Calculated properties

When C₁₀H₁₀BrO₅P [P-1] is calculated with r2SCAN+rVV10, the shear modulus is 7.8 GPa, the Young's modulus is 20.3 GPa, the Poisson ratio is 0.31, the density is 1.99 g/cm³, the hydrostatic bulk modulus is 13.6 GPa and the universal anisotropy index is 6.7. We ran r2SCAN on promethium nitride (PmN) [Fm-3m] and found that its mean Bader charge (Pm) is 1.85 e and its mean Bader charge (N) is -1.85 e. When LaCoNi2 [R-3m] is calculated with r2SCAN, the shear modulus is 26.5 GPa, the Young's modulus is 72.9 GPa, the Poisson ratio is 0.38, the density is 7.43 g/cm³, the hydrostatic bulk modulus is 97.2 GPa and the universal anisotropy index is 6.3. We ran r2SCAN+U+rVV10 on rubidium sodium titanium chloride (Rb₂NaTiCl₆) [Immm] and found that its electron mass (along a) is 2.1 m_e, its electron mass (along b) is 4.1 m_e and its electron mass (along c) is 23 m_e. When lanthanum molybdenum oxide (LaMoO₅) [P2₁/c] is calculated with HSE06, the calculated least direct gap is 3.81 eV and the calculated band gap with spin-orbit coupling is 3.73 eV. We ran r2SCAN on the Ca-Cu-Zn compound CaCuZn₁₁ [C2/m] and found that its mean Bader basin volume (Ca) is 13.5 Å³, its mean Bader basin volume (Cu) is 14.1 Å³ and its mean Bader basin volume (Zn) is 15.3 Å³. When the Co-Pt compound CoPt₃ [P4/mmm] is calculated with r2SCAN, the field gradient Vzz (Co) is -6.40 ×10²¹ V/m², the field gradient's asymmetry (Co) is 0.00, the quadrupole coupling size (Co) is 65.0 MHz and the highest NQR line (Co) is 13.9 MHz. When InTa2Se2S2 [Imm2] is calculated with r2SCAN, the volume is 23.1 Å³ per atom. When Sr2Ca6PtAg [Fm-3m] is calculated with r2SCAN, the permittivity at 633 nm (ε1) is -7.5 and the permittivity at 633 nm (ε2) is 7.8. We ran r2SCAN on Ba5In4Ga [P4/mmm] and found that its electrons per atom (filled shells, Ba 5p) is 6.0, its band centre from the Fermi level (filled shells, Ba 5p) is -14.17 eV, its electrons per atom (filled shells, In 5s) is 1.7, its band centre from the Fermi level (filled shells, In 5s) is -5.03 eV, its electrons per atom (filled shells, In 5p) is 2.6 and its band centre from the Fermi level (filled shells, In 5p) is -1.12 eV. We ran r2SCAN on Ca3Cd2In [Cmmm] and found that its states at the Fermi level per eV per atom of its element (Ca 3d) is 0.52, its states at the Fermi level per eV per atom of its element (Cd 4d) is 0.006, its states at the Fermi level per eV per atom of its element (In 5s) is 0.040 and its states at the Fermi level per eV per atom of its element (In 5p) is 0.48. When A-site-ordered perovskite BiCu₃Mn₄O₁₂ is calculated with r2SCAN+U, the magnetic moment is 0.50 μB per atom. We ran r2SCAN on barium indium germanide (Ba₂In₆Ge₃) [P-62m] and found that its interband ε2 (0.5 eV) is 62, its interband ε2 (0.75 eV) is 43, its interband ε2 (1 eV) is 41, its interband ε2 (1.25 eV) is 36, its interband ε2 (1.5 eV) is 30 and its interband ε2 (2 eV) is 26. We ran r2SCAN+U on lithium chromium tin oxide (Li₄CrSnO₆) [C2] and found that its hole mass (at 6° from the normal to the bc plane) is 1.9 m_e, its hole mass (at 6° from c) is 3.4 m_e and its hole mass (along b) is 16 m_e. We ran r2SCAN on Be2SnGeP4 [I-4] and found that its gap slope with pressure is -21.9 meV/GPa, its calculated gap slope with log volume is 1.85 eV, its calculated least direct gap slope with log volume is 2.13 eV and its hydrostatic bulk modulus is 84.3 GPa. We ran HSE06 on zirconium tin bromide (ZrSn₂Br₈) [C2/m] and found that its calculated band gap is 2.85 eV.